Relaxed structures from a DFT study of these cases:
- tetrakis(dimethylamido)hafnium adsorbed on a full inhibitor layer of dichlorodimethylsilane (bound by SiMe2Cl2 + H* → SiC2H6Cl* + HCl; 3.3 per nm²) on amorphous HfO2 with 6.7 OH per nm²
- the reaction Hf(NMe2)4 → HfC8H24N4(H)* (in which the surface's O-H bond parts, with what it took from the surface in brackets; Hf(NMe2)4 = tetrakis(dimethylamido)hafnium) at a full inhibitor layer of dichlorodimethylsilane (bound by SiMe2Cl2 + H* → SiC2H6Cl* + HCl; 3.3 per nm²) on amorphous HfO2 with 6.7 OH per nm²
- the reaction O-[C2H6ClSi]* + Hf(NMe2)4 → O-Hf(NMe2)3* + [C2H6ClSi]NMe2 (Hf(NMe2)4 = tetrakis(dimethylamido)hafnium) at a full inhibitor layer of dichlorodimethylsilane (bound by SiMe2Cl2 + H* → SiC2H6Cl* + HCl; 3.3 per nm²) on amorphous HfO2 with 6.7 OH per nm²
- the reaction O-H* + Hf(NMe2)4 → O-Hf(NMe2)3* + HNMe2 (Hf(NMe2)4 = tetrakis(dimethylamido)hafnium) at a full inhibitor layer of dichlorodimethylsilane (bound by SiMe2Cl2 + H* → SiC2H6Cl* + HCl; 3.3 per nm²) on amorphous HfO2 with 6.7 OH per nm²
- tetrakis(dimethylamido)hafnium adsorbed on a full inhibitor layer of dichlorodimethylsilane (bound by SiMe2Cl2 + H* → SiC2H6Cl* + HCl; 3.3 per nm²), less one molecule per cell, on amorphous HfO2 with 6.7 OH per nm²
- the reaction O-H* + Hf(NMe2)4 → O-Hf(NMe2)3* + HNMe2 (Hf(NMe2)4 = tetrakis(dimethylamido)hafnium) at a full inhibitor layer of dichlorodimethylsilane (bound by SiMe2Cl2 + H* → SiC2H6Cl* + HCl; 3.3 per nm²), less one molecule per cell, on amorphous HfO2 with 6.7 OH per nm²
- the reaction Hf(NMe2)4 → HfC8H24N4(H)* (in which the surface's O-H bond parts, with what it took from the surface in brackets; Hf(NMe2)4 = tetrakis(dimethylamido)hafnium) at a full inhibitor layer of dichlorodimethylsilane (bound by SiMe2Cl2 + H* → SiC2H6Cl* + HCl; 3.3 per nm²), less one molecule per cell, on amorphous HfO2 with 6.7 OH per nm²
- the reaction O-[C2H6ClSi]* + Hf(NMe2)4 → O-Hf(NMe2)3* + [C2H6ClSi]NMe2 (Hf(NMe2)4 = tetrakis(dimethylamido)hafnium) at a full inhibitor layer of dichlorodimethylsilane (bound by SiMe2Cl2 + H* → SiC2H6Cl* + HCl; 3.3 per nm²), less one molecule per cell, on amorphous HfO2 with 6.7 OH per nm²

They can include metastable forms and reference structures, such as a clean host or a free molecule. Learned potentials proposed many of the starting structures, and made any amorphous part.

A slab (C6Cl3H29Hf28O63Si3), relaxed in r2SCAN+rVV10 with the first 49 atoms held:
132
Lattice="11.0452 0 0 -0.3012 10.8186 0 0 0 27.5" pbc="T T F"
H 3.936 6.808 6
O 4.147 7.473 6.655
H 0.503 1.544 7.021
H 2.618 3.776 7.005
O 1.034 0.885 7.479
O 1.971 3.436 7.627
H 6.892 8.544 7.691
O 1.544 9.102 7.869
O 9.528 8.735 8.066
Hf 3.057 7.979 8.209
H 4.377 10.627 8.22
O 2.018 6.307 8.3
O 4.565 9.685 8.312
O 6.901 8.257 8.61
Hf -0.088 9.996 8.559
O 10.165 4.413 8.75
Hf 2.333 1.742 8.914
O 4.261 1.958 8.916
Hf 1.026 4.792 8.981
H 6.879 6.044 8.958
O 9.872 0.572 9.287
O 6.962 5.309 9.578
O 7.571 2.533 9.751
Hf 8.725 8.243 9.782
O 1.72 0.124 9.932
Hf 5.617 9.168 10.042
O 1.548 3.061 10.13
Hf 8.717 4.309 10.109
O 3.958 7.954 10.117
Hf 5.618 2.347 10.356
O 9.403 6.454 10.389
O 10.53 9.066 10.431
O 5.564 0.263 10.567
Hf 8.797 1.012 10.78
O 7.66 9.826 10.836
O 0.983 5.385 10.872
O 5.046 4.194 10.951
O 6.887 7.56 10.973
O 9.74 2.813 11.215
Hf 6.206 5.764 11.69
O 1.466 8.172 11.661
Hf 0.733 10.249 11.7
Hf -0.152 6.857 11.828
Hf 0.517 3.438 11.92
O 7.726 4.499 11.956
O 4.279 2.079 12.061
O 6.846 1.814 12.203
Hf 3.387 7.977 12.179
O 5.192 9.052 12.168
O 9.967 0.19 12.26
O 1 1.495 12.355
O 4.174 6.125 12.351
Hf 5.184 0.306 12.643
O 10.271 5.041 12.576
O 2.781 10.192 12.564
Hf 4.034 3.953 12.811
O 9.4 8.117 12.822
Hf 7.374 8.661 12.766
O 2.063 4.021 13.152
O 6.773 6.858 13.466
O 6.736 10.45 13.483
Hf 7.459 3.159 13.585
O 5.791 4.324 13.615
O 0.438 9.919 13.733
O 0.412 6.858 13.89
Hf 10.772 1.075 13.99
O -0.065 3.163 14.19
O 2.998 8.105 14.249
O 8.844 1.765 14.323
O 4.2 10.816 14.54
Hf 10.247 5.151 14.556
O 3.837 2.775 14.815
O 8.285 4.724 14.848
Hf 10.154 8.621 14.759
Hf 2.251 10.077 14.752
O 6.471 1.855 14.912
H 5.629 5.102 14.935
O 7.867 8.717 14.946
O 1.526 1.242 15.092
Hf 1.86 3.348 15.107
Hf 7.865 0.174 15.156
O 3.188 5.206 15.168
Hf 7.511 6.639 15.419
Hf 1.9 6.809 15.37
O 9.576 10.525 15.374
O 9.545 6.835 15.574
O 0.74 5.034 15.819
O 5.756 5.537 15.845
Hf 4.816 1.454 15.916
O 0.968 8.633 15.856
O 3.075 10.806 16.657
O 6.559 0.17 16.815
Hf 4.17 4.885 16.967
O 2.5 3.468 17.19
O 2.891 6.627 17.22
H 0.026 1.593 17.299
O 5.112 2.984 17.334
H 2.789 0.17 17.402
H 10.441 3.254 17.433
O 7.437 6.933 17.411
H 8.079 3.964 17.758
H 8.491 9.163 17.854
C -0.064 2.461 17.959
H 10.548 6.206 18.017
H 2.916 7.172 18.009
H 5.661 2.89 18.122
H 5.391 8.209 18.105
Si 6.442 10.392 18.341
H 9.159 0.004 18.374
H 4.189 9.493 18.391
Si 1.611 3.043 18.5
H 10.15 7.806 18.642
C 8.222 9.953 18.558
C 7.971 4.423 18.746
O 4.806 5.412 18.724
Si 8.189 6.267 18.672
C 5.165 9.106 18.687
H 10.382 2.167 18.824
C 9.982 6.738 18.787
H 6.971 4.203 19.121
H 1.265 5.312 19.339
H 5.115 6.086 19.332
Cl 2.516 1.386 19.404
H 8.693 3.965 19.424
H 8.421 9.588 19.567
Cl 6.376 1.157 19.662
H 5.153 8.844 19.745
C 1.635 4.38 19.769
H 10.375 6.459 19.767
H 2.656 4.546 20.116
Cl 7.292 6.977 20.44
H 1.014 4.12 20.628

A slab (C14Cl3H53Hf29N4O63Si3), relaxed in r2SCAN+rVV10 with the first 49 atoms held:
169
Lattice="11.0452 0 0 -0.3012 10.8186 0 0 0 32.5" pbc="T T F"
H 3.936 6.808 6
O 4.147 7.473 6.655
H 0.503 1.544 7.021
H 2.618 3.776 7.005
O 1.034 0.885 7.479
O 1.971 3.436 7.627
H 6.892 8.544 7.691
O 1.544 9.102 7.869
O 9.528 8.735 8.066
Hf 3.057 7.979 8.209
H 4.377 10.627 8.22
O 2.018 6.307 8.3
O 4.565 9.685 8.312
O 6.901 8.257 8.61
Hf -0.088 9.996 8.559
O 10.165 4.413 8.75
Hf 2.333 1.742 8.914
O 4.261 1.958 8.916
Hf 1.026 4.792 8.981
H 6.879 6.044 8.958
O 9.872 0.572 9.287
O 6.962 5.309 9.578
O 7.571 2.533 9.751
Hf 8.725 8.243 9.782
O 1.72 0.124 9.932
Hf 5.617 9.168 10.042
O 1.548 3.061 10.13
Hf 8.717 4.309 10.109
O 3.958 7.954 10.117
Hf 5.618 2.347 10.356
O 9.403 6.454 10.389
O 10.53 9.066 10.431
O 5.564 0.263 10.567
Hf 8.797 1.012 10.78
O 7.66 9.826 10.836
O 0.983 5.385 10.872
O 5.046 4.194 10.951
O 6.887 7.56 10.973
O 9.74 2.813 11.216
Hf 6.206 5.764 11.69
O 1.466 8.172 11.661
Hf 0.733 10.249 11.7
Hf -0.152 6.857 11.828
Hf 0.517 3.438 11.92
O 7.726 4.499 11.956
O 4.279 2.079 12.061
O 6.846 1.814 12.203
Hf 3.387 7.977 12.179
O 5.192 9.052 12.168
O 9.969 0.184 12.26
O 1.002 1.492 12.347
O 4.177 6.126 12.356
Hf 5.171 0.304 12.639
O 10.263 5.039 12.564
O 2.782 10.185 12.566
Hf 4.046 3.95 12.82
O 9.399 8.109 12.808
Hf 7.372 8.673 12.762
O 2.073 4.055 13.154
O 6.749 6.872 13.477
O 6.728 10.464 13.472
Hf 7.437 3.169 13.589
O 5.784 4.341 13.65
O 0.437 9.908 13.73
O 0.412 6.846 13.891
Hf 10.774 1.071 13.983
O -0.054 3.159 14.162
O 8.845 1.772 14.312
O 3.003 8.086 14.258
Hf 10.233 5.145 14.539
O 4.195 10.816 14.542
Hf 10.146 8.615 14.745
O 3.831 2.755 14.784
O 8.265 4.732 14.837
Hf 2.246 10.069 14.759
O 6.475 1.875 14.939
O 7.871 8.725 14.901
Hf 7.866 0.182 15.14
O 1.54 1.224 15.064
Hf 1.87 3.347 15.099
H 5.529 5.132 15.199
O 3.189 5.169 15.293
Hf 7.483 6.637 15.398
Hf 1.904 6.776 15.372
O 9.573 10.518 15.368
O 9.522 6.828 15.547
O 0.716 5.019 15.807
Hf 4.804 1.462 15.91
O 0.962 8.611 15.86
O 5.732 5.56 16.078
H 10.301 2.788 16.702
O 3.078 10.802 16.661
O 6.525 0.13 16.76
H 4.97 8.398 16.821
H 10.964 1.179 17.068
O 2.392 3.376 17.22
Hf 4.075 4.855 17.212
O 2.744 6.573 17.305
O 7.536 7.258 17.336
H 2.803 0.155 17.418
O 5.056 2.961 17.402
C 10.76 2.169 17.475
H 8.168 4.335 17.54
H 9.838 4.929 17.454
C 5.028 8.607 17.893
C 8.943 4.882 18.081
H 2.614 7.125 18.078
H 10.702 7.61 18.051
H 4.013 8.822 18.227
H 8.468 9.678 18.24
Si 6.066 10.114 18.161
H 10.017 2.058 18.271
H 5.259 2.738 18.321
Si 1.238 2.877 18.276
H 5.436 7.718 18.37
Si 8.478 6.634 18.474
C 10.048 7.529 18.926
C 7.732 10.062 18.948
H 9.206 4.319 18.974
H 0.646 5.112 18.974
O 4.424 5.197 19.09
H 8.317 0.263 19.221
H 6.889 3.84 19.238
Cl 1.944 1.196 19.309
H 9.906 8.524 19.343
Cl 5.216 0.502 19.436
C 0.903 4.196 19.51
H 10.561 6.925 19.68
H 2.348 8.434 19.847
H 7.757 9.446 19.847
H 7.207 2.205 19.854
H 2.114 6.656 19.966
H 4.427 7.378 19.971
C 7.054 3.255 20.141
H 1.788 4.37 20.13
H 0.072 3.929 20.167
Cl 7.321 6.676 20.247
C 2.491 7.543 20.475
H 8 3.601 20.593
N 3.902 7.349 20.844
N 5.952 3.42 21.05
Hf 4.682 5.029 21.175
H 4.206 9.427 21.18
H 1.895 7.691 21.375
H 3.47 2.234 21.623
C 4.373 8.468 21.676
H 1.751 2.544 21.884
H 5.433 8.337 21.886
H 6.037 1.536 22.011
N 2.995 4.246 22.02
C 6.143 2.607 22.239
C 2.764 2.826 22.205
H 0.991 4.805 22.402
H 7.586 5.039 22.46
H 3.831 8.466 22.621
H 7.146 2.753 22.668
H 2.184 6.074 22.691
C 2.011 5 22.768
N 5.653 5.762 22.876
H 5.417 2.864 23.013
C 7.043 5.58 23.234
H 2.86 2.542 23.265
H 7.559 6.543 23.388
H 2.029 4.74 23.836
H 3.912 6.544 23.779
C 4.97 6.385 23.988
H 7.141 5.015 24.175
H 5.405 7.363 24.255
H 5.028 5.759 24.894

A slab (C12Cl3H46Hf29N3O63Si3), relaxed in r2SCAN+rVV10 with the first 49 atoms held:
159
Lattice="11.0452 0 0 -0.3012 10.8186 0 0 0 32.5" pbc="T T F"
H 3.936 6.808 6
O 4.147 7.473 6.655
H 0.503 1.544 7.021
H 2.618 3.776 7.005
O 1.034 0.885 7.479
O 1.971 3.436 7.627
H 6.892 8.544 7.691
O 1.544 9.102 7.869
O 9.528 8.735 8.066
Hf 3.057 7.979 8.209
H 4.377 10.627 8.22
O 2.018 6.307 8.3
O 4.565 9.685 8.312
O 6.901 8.257 8.61
Hf -0.088 9.996 8.559
O 10.165 4.413 8.75
Hf 2.333 1.742 8.914
O 4.261 1.958 8.916
Hf 1.026 4.792 8.981
H 6.879 6.044 8.958
O 9.872 0.572 9.287
O 6.962 5.309 9.578
O 7.571 2.533 9.751
Hf 8.725 8.243 9.782
O 1.72 0.124 9.932
Hf 5.617 9.168 10.042
O 1.548 3.061 10.13
Hf 8.717 4.309 10.109
O 3.958 7.954 10.117
Hf 5.618 2.347 10.356
O 9.403 6.454 10.389
O 10.53 9.066 10.431
O 5.564 0.263 10.567
Hf 8.797 1.012 10.78
O 7.66 9.826 10.836
O 0.983 5.385 10.872
O 5.046 4.194 10.951
O 6.887 7.56 10.973
O 9.74 2.813 11.216
Hf 6.206 5.764 11.69
O 1.466 8.172 11.661
Hf 0.733 10.249 11.7
Hf -0.152 6.857 11.828
Hf 0.517 3.438 11.92
O 7.726 4.499 11.956
O 4.279 2.079 12.061
O 6.846 1.814 12.203
Hf 3.387 7.977 12.179
O 5.192 9.052 12.168
O 9.962 0.186 12.263
O 0.996 1.492 12.345
O 4.176 6.125 12.354
Hf 5.175 0.305 12.643
O 10.268 5.04 12.57
O 2.781 10.19 12.566
Hf 4.044 3.951 12.817
O 9.397 8.111 12.815
Hf 7.37 8.667 12.766
O 2.071 4.043 13.148
O 6.757 6.865 13.472
O 6.73 10.457 13.481
Hf 7.446 3.165 13.587
O 5.788 4.337 13.644
O 0.433 9.909 13.728
O 0.413 6.853 13.893
Hf 10.769 1.069 13.982
O -0.058 3.159 14.171
O 8.843 1.77 14.325
O 2.997 8.091 14.251
Hf 10.242 5.15 14.549
O 4.194 10.813 14.546
Hf 10.146 8.616 14.749
O 3.837 2.767 14.791
O 8.277 4.726 14.845
Hf 2.242 10.08 14.758
O 6.467 1.862 14.914
O 7.868 8.718 14.924
O 1.543 1.224 15.053
Hf 1.864 3.346 15.092
H 5.572 5.109 15.104
Hf 7.861 0.18 15.152
O 3.174 5.177 15.248
Hf 7.495 6.63 15.408
Hf 1.904 6.801 15.376
O 9.572 10.519 15.367
O 9.532 6.828 15.558
O 0.722 5.024 15.821
Hf 4.809 1.462 15.909
O 0.963 8.629 15.858
O 5.736 5.543 15.996
O 3.37 0.007 16.67
O 6.537 0.17 16.796
H 10.441 2.64 16.776
Hf 4.094 4.857 17.106
H 0.091 1.062 17.189
O 2.442 3.394 17.185
O 2.87 6.646 17.248
H 2.795 0.178 17.428
O 5.105 2.978 17.368
O 7.51 7.099 17.373
H 9.202 4.417 17.55
H 5.4 8.133 17.526
C 10.918 2.058 17.571
H 10.722 7.022 17.957
H 2.865 7.203 18.031
H 8.581 9.542 17.982
H 7.555 4.197 18.138
H 4.115 9.206 18.124
H 5.362 2.747 18.27
Si 1.361 2.889 18.314
C 5.124 8.836 18.312
Si 6.267 10.272 18.276
H 10.18 1.969 18.374
C 8.525 4.639 18.38
Si 8.398 6.484 18.563
H 0.491 5.061 18.794
C 10.079 7.242 18.813
C 8.038 10.09 18.755
H 8.787 0.261 18.859
H 10.047 8.322 18.94
O 4.366 5.2 19.018
H 8.925 4.157 19.273
H 5.163 8.305 19.266
Cl 2.278 1.365 19.414
C 0.885 4.263 19.425
Cl 5.794 0.852 19.65
H 10.536 6.816 19.71
H 8.152 9.558 19.7
H 1.729 4.647 20.005
H 0.105 3.955 20.124
H 2.494 7.662 20.23
Cl 7.379 6.878 20.36
H 3.369 9.2 20.391
H 6.981 3.714 20.462
C 3.078 8.284 20.924
Hf 4.483 5.591 20.969
N 4.22 7.557 21.436
C 7 3.788 21.551
H 3.616 2.881 21.714
H 2.39 8.587 21.728
H 7.972 4.221 21.837
H 1.859 2.967 21.875
N 2.857 4.836 21.946
H 5.409 9.246 21.887
H 6.963 2.764 21.951
N 5.893 4.579 22.025
C 2.804 3.412 22.218
H 0.793 5.181 22.265
C 4.985 8.353 22.371
H 1.839 6.596 22.475
C 1.778 5.519 22.623
H 5.815 7.774 22.782
H 4.364 8.7 23.21
H 2.889 3.211 23.296
C 5.836 4.619 23.472
H 1.804 5.326 23.706
H 4.967 5.193 23.81
H 5.754 3.61 23.903
H 6.735 5.088 23.902

A slab (C14Cl3H53Hf29N4O63Si3), relaxed in r2SCAN+rVV10 with the first 49 atoms held:
169
Lattice="11.0452 0 0 -0.3012 10.8186 0 0 0 32.5" pbc="T T F"
H 3.936 6.808 6
O 4.147 7.473 6.655
H 0.503 1.544 7.021
H 2.618 3.776 7.005
O 1.034 0.885 7.479
O 1.971 3.436 7.627
H 6.892 8.544 7.691
O 1.544 9.102 7.869
O 9.528 8.735 8.066
Hf 3.057 7.979 8.209
H 4.377 10.627 8.22
O 2.018 6.307 8.3
O 4.565 9.685 8.312
O 6.901 8.257 8.61
Hf -0.088 9.996 8.559
O 10.165 4.413 8.75
Hf 2.333 1.742 8.914
O 4.261 1.958 8.916
Hf 1.026 4.792 8.981
H 6.879 6.044 8.958
O 9.872 0.572 9.287
O 6.962 5.309 9.578
O 7.571 2.533 9.751
Hf 8.725 8.243 9.782
O 1.72 0.124 9.932
Hf 5.617 9.168 10.042
O 1.548 3.061 10.13
Hf 8.717 4.309 10.109
O 3.958 7.954 10.117
Hf 5.618 2.347 10.356
O 9.403 6.454 10.389
O 10.53 9.066 10.431
O 5.564 0.263 10.567
Hf 8.797 1.012 10.78
O 7.66 9.826 10.836
O 0.983 5.385 10.872
O 5.046 4.194 10.951
O 6.887 7.56 10.973
O 9.74 2.813 11.216
Hf 6.206 5.764 11.69
O 1.466 8.172 11.661
Hf 0.733 10.249 11.7
Hf -0.152 6.857 11.828
Hf 0.517 3.438 11.92
O 7.726 4.499 11.956
O 4.279 2.079 12.061
O 6.846 1.814 12.203
Hf 3.387 7.977 12.179
O 5.192 9.052 12.168
O 9.972 0.185 12.26
O 4.186 6.131 12.349
O 1.006 1.489 12.358
Hf 5.179 0.309 12.646
O 10.272 5.04 12.579
O 2.788 10.192 12.576
Hf 4.041 3.962 12.826
O 9.397 8.114 12.82
Hf 7.378 8.666 12.757
O 2.064 4.007 13.114
O 6.777 6.859 13.468
O 6.749 10.457 13.461
Hf 7.468 3.167 13.576
O 5.803 4.326 13.635
O 0.451 9.915 13.731
O 0.388 6.867 13.907
Hf 10.784 1.07 13.989
O -0.059 3.167 14.184
O 8.86 1.772 14.321
O 3.011 8.098 14.259
Hf 10.264 5.177 14.56
O 4.233 10.771 14.562
O 3.829 2.714 14.746
Hf 2.27 10.05 14.745
O 8.291 4.75 14.839
Hf 10.18 8.601 14.754
O 6.486 1.854 14.904
O 7.865 8.717 14.94
H 5.618 5.112 14.984
Hf 7.882 0.176 15.129
O 1.523 1.235 15.107
Hf 1.87 3.338 15.06
O 3.217 5.137 15.063
Hf 7.498 6.651 15.399
Hf 1.976 6.773 15.443
O 9.587 10.517 15.369
O 9.536 6.841 15.629
O 0.755 5.017 15.827
Hf 4.823 1.474 15.89
O 5.741 5.577 15.876
O 0.974 8.636 15.859
O 3.385 0.014 16.687
O 6.63 0.194 16.829
Hf 4.09 4.993 16.979
H 10.54 2.682 17.17
O 2.494 3.456 17.153
O 2.893 6.581 17.201
H 2.737 0.294 17.342
O 5.066 2.954 17.321
H 0.305 1.144 17.448
O 7.377 7.024 17.43
H 8.938 4.207 17.599
H 8.592 9.126 17.77
C 0.063 2.107 17.907
H 7.236 4.018 17.998
H 10.43 6.874 18.117
H 2.213 8.645 18.131
H 5.402 2.912 18.221
H 5.361 8.351 18.179
H 9.048 10.79 18.187
Si 6.617 10.449 18.327
Si 1.589 3.023 18.419
C 8.183 4.414 18.365
C 8.395 9.956 18.452
Si 8.107 6.245 18.614
H 0.621 9.246 18.642
H 10.455 1.943 18.767
O 4.771 5.194 18.822
C 5.346 9.224 18.836
H 4.365 9.698 18.761
H 0.968 5.285 18.883
C 9.812 6.87 19.022
C 1.628 9.004 18.979
H 8.463 3.878 19.275
H 3.384 7.056 19.438
H 2.104 9.901 19.392
C 1.317 4.473 19.524
H 5.248 5.673 19.501
H 9.79 7.87 19.454
H 8.645 9.635 19.465
Cl 2.703 1.672 19.596
Cl 6.71 1.228 19.698
H 10.234 6.174 19.75
H 0.974 7.205 19.691
H 5.523 8.884 19.857
H 2.279 4.756 19.953
N 1.56 7.963 20.036
H 0.594 4.278 20.319
C 2.904 7.418 20.351
Cl 7.12 6.594 20.48
H 9.703 0.729 20.698
H 3.519 8.211 20.787
H 0.384 0.884 21.07
H 2.803 6.609 21.073
H 4.075 10.213 21.303
C 10.47 0.521 21.454
H 8.137 9.662 21.571
N 10.226 9.915 21.757
H 10.536 6.729 21.931
Hf 1.011 9.072 21.867
H 4.122 0.996 21.976
C 3.736 10.743 22.194
H 10.216 1.113 22.348
C 8.954 9.439 22.268
H 8.967 8.359 22.42
N 2.373 10.387 22.539
H 0.497 5.579 22.816
C -0.02 6.544 22.896
H 4.429 10.51 23.014
N 0.904 7.615 23.23
H 8.704 9.921 23.225
H 2.135 1.471 23.302
C 2.152 0.415 23.602
H 10.226 6.442 23.643
H 1.126 0.13 23.868
H 2.759 0.33 24.514
H 2.171 6.461 24.462
C 1.585 7.391 24.487
H 2.265 8.216 24.7
H 0.87 7.306 25.318

A slab (C14Cl3H53Hf29N4O63Si3), relaxed in r2SCAN+rVV10 with the first 49 atoms held:
169
Lattice="11.0452 0 0 -0.3012 10.8186 0 0 0 32.5" pbc="T T F"
H 3.936 6.808 6
O 4.147 7.473 6.655
H 0.503 1.544 7.021
H 2.618 3.776 7.005
O 1.034 0.885 7.479
O 1.971 3.436 7.627
H 6.892 8.544 7.691
O 1.544 9.102 7.869
O 9.528 8.735 8.066
Hf 3.057 7.979 8.209
H 4.377 10.627 8.22
O 2.018 6.307 8.3
O 4.565 9.685 8.312
O 6.901 8.257 8.61
Hf -0.088 9.996 8.559
O 10.165 4.413 8.75
Hf 2.333 1.742 8.914
O 4.261 1.958 8.916
Hf 1.026 4.792 8.981
H 6.879 6.044 8.958
O 9.872 0.572 9.287
O 6.962 5.309 9.578
O 7.571 2.533 9.751
Hf 8.725 8.243 9.782
O 1.72 0.124 9.932
Hf 5.617 9.168 10.042
O 1.548 3.061 10.13
Hf 8.717 4.309 10.109
O 3.958 7.954 10.117
Hf 5.618 2.347 10.356
O 9.403 6.454 10.389
O 10.53 9.066 10.431
O 5.564 0.263 10.567
Hf 8.797 1.012 10.78
O 7.66 9.826 10.836
O 0.983 5.385 10.872
O 5.046 4.194 10.951
O 6.887 7.56 10.973
O 9.74 2.813 11.216
Hf 6.206 5.764 11.69
O 1.466 8.172 11.661
Hf 0.733 10.249 11.7
Hf -0.152 6.857 11.828
Hf 0.517 3.438 11.92
O 7.726 4.499 11.956
O 4.279 2.079 12.061
O 6.846 1.814 12.203
Hf 3.387 7.977 12.179
O 5.192 9.052 12.168
O 9.975 0.184 12.259
O 4.184 6.13 12.346
O 1.007 1.491 12.361
Hf 5.174 0.306 12.644
O 10.271 5.039 12.576
O 2.793 10.196 12.575
Hf 4.037 3.963 12.822
O 9.396 8.12 12.821
Hf 7.377 8.663 12.759
O 2.061 3.998 13.119
O 6.789 6.85 13.458
O 6.746 10.454 13.466
Hf 7.468 3.165 13.573
O 5.802 4.321 13.624
O 0.457 9.922 13.732
O 0.396 6.867 13.899
Hf 10.786 1.073 13.991
O -0.06 3.169 14.188
O 8.86 1.77 14.312
O 3.018 8.11 14.258
Hf 10.271 5.177 14.557
O 4.235 10.794 14.563
Hf 2.275 10.058 14.748
O 3.826 2.72 14.763
O 8.298 4.741 14.847
Hf 10.181 8.605 14.75
O 6.494 1.864 14.925
H 5.603 5.141 14.933
O 3.211 5.148 15.046
O 7.857 8.71 14.954
Hf 7.882 0.179 15.129
O 1.517 1.242 15.119
Hf 1.866 3.344 15.071
Hf 7.511 6.637 15.395
Hf 1.981 6.781 15.441
O 9.585 10.517 15.37
O 9.548 6.845 15.61
O 0.756 5.021 15.831
O 5.728 5.601 15.826
Hf 4.824 1.486 15.904
O 0.976 8.642 15.854
O 3.39 0.02 16.683
O 6.642 0.189 16.835
Hf 4.109 5.002 16.952
O 2.514 3.481 17.165
O 2.906 6.588 17.185
O 5.075 2.995 17.332
H 2.753 0.282 17.355
H 0.165 1.497 17.422
O 7.412 6.844 17.436
H 10.48 3.109 17.495
H 8.566 9.035 17.707
H 7.837 3.791 17.755
H 10.473 5.942 17.923
H 5.445 8.161 17.91
H 1.32 8.797 18.038
C 0.03 2.381 18.055
H 5.708 2.99 18.055
Si 6.559 10.298 18.285
H 8.992 10.665 18.272
H 4.302 9.429 18.38
C 8.339 9.805 18.449
Si 1.673 3.118 18.497
Si 8.106 6.072 18.643
H 10.087 7.505 18.643
C 5.289 9.007 18.581
C 9.928 6.429 18.737
C 7.821 4.243 18.753
O 4.846 5.334 18.781
H 10.505 2.094 18.941
C 1.056 9.215 19.013
H 0.015 9.543 18.989
H 1.394 5.439 19.132
H 6.85 4.066 19.214
H 2.946 7.363 19.166
H 1.694 10.07 19.232
H 4.97 6.157 19.255
H 8.591 3.764 19.362
H 8.547 9.391 19.438
Cl 2.731 1.631 19.558
H 5.346 8.642 19.607
C 1.648 4.535 19.685
H 10.307 6.061 19.694
Cl 6.552 0.949 19.767
H 0.667 7.405 19.844
H 2.653 4.658 20.094
C 2.651 7.757 20.146
N 1.237 8.214 20.097
H 3.276 8.61 20.402
H 9.686 0.576 20.525
H 0.935 4.375 20.497
Cl 7.394 6.851 20.498
H 0.366 0.623 20.92
H 2.753 6.978 20.904
C 10.407 0.483 21.346
H 7.904 9.814 21.688
H 9.851 7.064 21.923
H 10.227 1.31 22.047
N 9.984 10.006 22.001
Hf 0.669 9.01 22.102
H 3.354 1.243 22.446
H 10.69 5.572 22.361
H 4.24 9.874 22.409
C 8.643 9.77 22.498
C 10.389 6.56 22.739
H 1.625 1.274 22.814
H 3.346 8.413 22.848
N 2.17 10.171 22.757
C 2.565 0.77 23.043
H 8.573 8.788 22.967
C 3.425 9.49 23.039
N 0.494 7.337 23.181
H 8.364 10.529 23.241
H 9.661 6.409 23.547
H 1.63 5.717 23.912
H 2.794 0.939 24.104
H 3.719 9.615 24.09
C 1.236 6.69 24.238
H 2.075 7.312 24.552
H 0.6 6.512 25.116
